{"compound": "tetragonal Ta2Si", "space_group": "No. 140", "method": "PET-OMAD-S (machine-learned potential)", "remark": "without LO-TO splitting", "ω_max(Γ) [cm⁻¹]": 410}
{"compound": "trigonal VMoCr2N4", "space_group": "No. 156", "system": "+2.4% (0001) biaxial strain, out-of-plane dimension fixed", "method": "PBEsol", "remark": "without LO-TO splitting", "ω_max(Γ) [cm⁻¹]": 602}
{"compound": "trigonal ordered PtSe1.5Te0.5", "space_group": "No. 156", "system": "uniaxial [1-100] strain of -1%", "method": "r2SCAN+D3(BJ)", "remark": "without LO-TO splitting", "ω_max(Γ) [cm⁻¹]": 224}
{"compound": "tetragonal W4TiTa3", "space_group": "No. 123", "method": "PBEsol", "remark": "without LO-TO splitting", "ω_max(Γ) [cm⁻¹]": 272}
{"compound": "rhombohedral Cd4HgSSe4", "space_group": "No. 160", "method": "PBEsol", "remark": "without LO-TO splitting", "ω_max(Γ) [cm⁻¹]": 271}
{"compound": "quaternary Heusler SnNiCoMn", "system": "+1% (001) biaxial strain, out-of-plane dimension fixed", "method": "r2SCAN", "remark": "without LO-TO splitting", "ω_max(Γ) [cm⁻¹]": 227}
{"compound": "monoclinic HfMgSiO5", "space_group": "No. 9", "system": "at p = 8 GPa", "method": "r2SCAN", "remark": "without LO-TO splitting", "ω_max(Γ) [cm⁻¹]": 1038}
{"compound": "cubic InAgLaMg", "space_group": "No. 216", "method": "PET-OMAD-S (machine-learned potential)", "remark": "without LO-TO splitting", "ω_max(Γ) [cm⁻¹]": 158}
{"compound": "IrAgCu2", "space_group": "P4/mmm", "method": "LDA", "remark": "without LO-TO splitting", "ω_max(Γ) [cm⁻¹]": 257}
{"compound": "tetragonal SnCo2Y", "space_group": "No. 139", "system": "same cell size and shape as YRh2Sn", "method": "PBEsol", "remark": "without LO-TO splitting", "ω_max(Γ) [cm⁻¹]": 202}
{"compound": "monoclinic GaBr2I", "space_group": "No. 12", "system": "at p = 2 GPa", "method": "r2SCAN+D3(BJ)", "remark": "without LO-TO splitting", "ω_max(Γ) [cm⁻¹]": 319}
{"compound": "Ag2In2STe3", "space_group": "C2", "system": "at 1.5 GPa", "method": "PBEsol", "remark": "without LO-TO splitting", "ω_max(Γ) [cm⁻¹]": 292}